DFT results

Crystal  Symmetry  Case  Theory  Result
Fe8 Mn1  I4/mmm  (110) surface, t_film = 11.8 Å  GGA-PBEsol  mean density of states in a window of roughly ±0.2 eV centred on EF 1.142 states/eV per atom; spin polarization around the Fermi energy 28.28 %; largest atomic spin magnetic moment 2.416 μB
RuAgCu2  P3m1  (11-20) surface, 4.0 Å film  GGA-PBEsol  mean density of states in a window of roughly ±0.2 eV centred on EF 0.742 states/eV per atom; spin polarization around the Fermi energy 8.65 %; largest atomic spin magnetic moment 0.860 μB
Ba1 Mo3 Se3  P6_3/m  (0001) surface, t_film = 11.2 Å  vdW-DF3-opt1  mean density of states in a window of roughly ±0.2 eV centred on EF 0.647 states/eV per atom
Ir4 Mo5 Ni1  P4/mmm  (110) surface, t_film = 7.7 Å  r²SCAN  mean density of states in a window of roughly ±0.2 eV centred on EF 0.875 states/eV per atom
MnP-type IrSi  Pnma  (010) surface, 6.5 Å film  GGA-PBEsol  mean density of states in a window of roughly ±0.2 eV centred on EF 0.472 states/eV per atom
W2SeTe3  Pm  sheet, 2 layers  LDA  mean density of states in a window of roughly ±0.2 eV centred on EF 0.203 states/eV per atom
La5 P4 S1  I4/mmm  (110) surface, t_film = 11.9 Å  r²SCAN  mean density of states in a window of roughly ±0.2 eV centred on EF 0.227 states/eV per atom
Al1 Si1 Ta1  P3_212  (0001) surface, t_film = 11.2 Å  WC  mean density of states in a window of roughly ±0.2 eV centred on EF 0.503 states/eV per atom